Calculated properties

reaction Ru(C2H5)Cp(CO)* → Ru(C2H5)(Cp)* + CO* on Ru(10-15) by RPBE//rev-vdW-DF2 (remark: this method puts whole depositions too far uphill) => surface reaction energy ΔE, each adsorbate in its own cell 0.01 eV
surface reaction CCHCO_ads → CHC_ads + CO_ads over Rh(111) by r²SCAN+rVV10//rev-vdW-DF2 (remark: not checked against measurements; the slab's lower magnetic state isn't used) => surface reaction energy ΔE, each adsorbate in its own cell -0.65 eV
a-HfO2 slab with 6.7 surface OH per nm², reaction C5H13O3Si* + H* → C5H14O3Si at a full inhibitor layer of trimethoxy(propyl)silane (bound by Si(nPr)(OMe)3 + H* → SiC5H13O2* + CH4O; 2.5 per nm²), 1.19 nm² supercell by rev-vdW-DF2//r²SCAN+rVV10 (remark: r2SCAN+rVV10 missed its lab check on layers' densities and losses; a higher saddle may lie on the way; one patch of a glass that a learned potential made) => reaction barrier 1.03 eV
HCOO adsorbed on (110)-oriented Mo precovered with ethylbenzene at 1.7 × 10¹⁴ molecules/cm², 1.75 nm² cell, PhEt: ethylbenzene by optB88-vdW//rev-vdW-DF2 (remark: the same calculation in rev-vdW-DF2 missed its lab check on clean surfaces; the search may have missed a lower arrangement of the layer) => ΔE_form with H2O, CH4 and H2 gases as the energy reference -0.38 eV
amorphous InGaZnO4 generated with a cooling rate of 3 K/ps, Ga atom (bonded to 4 O; 2.71 Å from the defect) at interstitial H (charge -1; as H on metal; nearest metals In at 1.9 Å, In at 2.0 Å, Ga at 2.7 Å, Ga at 2.8 Å and Zn at 3.0 Å) by r²SCAN (remark: such values missed their lab check; a learned potential made the glass; usually not the lowest form at this charge) => ⁷¹Ga quadrupolar coupling constant C_Q -8.2 MHz, quadrupolar asymmetry 0.82
TiSi2 (titanium disilicide) [Cmcm, #63], freestanding 0.9-nm-thick (010)-oriented thin film, 6-atomic-layer slab, both surfaces Si-terminated, unrelaxed spacing of 1.99 Å to the subsurface Ti layer, T = 300 K, transport along [001] by PBEsol on rescaled r²SCAN geometries (remark: not checked against measurements) => ballistic conductance per unit width 9.15 G₀/nm, specific ballistic conductance Gb/A 0.791 ×10¹⁵ S/m², conductance per unit cross section relative to bulk in the ballistic limit 2.06, electrical conductivity normalized to the bulk value for the same constant relaxation time 1.68
the reaction Al(CH3)3Cl* + Rh(CO)2* → Al(CH3)2Cl* + Rh(CH3)(CO)2* on Al/Rh-terminated RhAl(110) by RPBE//rev-vdW-DF2 (remark: this method puts whole depositions too far uphill; a pose with a barely broken bond is lower) => surface reaction energy ΔE, each adsorbate in its own cell -0.43 eV
silicon dangling bond with three oxygen back bonds near the interface between SiO2 and the polar surfaces of 4H-SiC, 4.6 Å into the amorphous SiO2 from interface 1, the Si face, (0001), of 4H-SiC against SiO2, total charge 0, reaction: Si• + H2 → Si-H + H by r²SCAN + harmonic transition-state theory (remark: one path at one site in one model; only H's modes are counted; no tunnelling; the same calculation in HSE06 missed its lab check) => kH/kD for the forward reaction at 125 °C 4.9, kH/kD for the forward reaction at 400 °C 3.0, reverse H/D kinetic isotope effect at 125 °C 2.2, reverse H/D kinetic isotope effect at 400 °C 1.8
the gas-phase dissociation TiCp2Me2 → TiCpMe2 + Cp by B2GP-PLYP-D3(BJ)//ωB97X-D3(BJ) (remark: not checked against measurements) => dissociation energy at 0 K 3.61 eV
NiOBr⁺(g) dissociating from its rearranged geometry to NiBr(g) and O⁺(g) by ωB97M-V//ωB97X-D3(BJ) (remark: not checked against measurements; the double hybrid and the other functionals disagree) => dissociation energy at 0 K 7.11 eV
β-Si3N4(0001) with 6.0 NH2 and 6.0 NH per nm², after adsorbing 2.7 HF per nm², 1.50 nm² surface cell by r²SCAN+rVV10 => pre-modification mean Bader charge, lifted surface N bonded to 2 added H -1.57 e, final mean Bader charge on lifted surface N with 2 bonds to added H -1.13 e
the reactant complex of the gas-phase oxidative addition Rh(EtCp)(CO) + HCl → RhH(EtCp)Cl(CO), singlet by ωB97M-V//ωB97X-D3(BJ) (remark: not checked against measurements) => enthalpy at 298 K with respect to the infinitely separated reactants -62.3 kJ mol⁻¹